First-principles data

Crystal; Symmetry; Case; Method; Remark; Result
rhombohedral Al3B4N6As; R3m; P_N defect (site 1 of 6), 4.17% P substitution; HISS; -; electronic DOS in a window of about ±0.4 eV centered on the Fermi energy 0.026 states/eV per atom
trigonal MgBe2P2; P-3m1; (11-20) face, 9.1 Å slab; LAK; doubtful: it includes the strain energy of another functional's geometry; surface formation energy 0.86 J/m^2
orthorhombic NaO; Cmce; (110) face, 10.7 Å slab; N12-SX; -; electron affinity (EA) 1.10 eV
tetragonal Rh3CoAl4; P4/mmm; -; DFT (r2SCAN); -; "cell length a 2.953 angstrom; cell length c 11.71 angstrom; mass density 7.732 g/cm3; mean distance to the closest neighbouring atom 2.533 angstrom; average distance from Co to its 8 nearest neighbors 2.483 angstrom"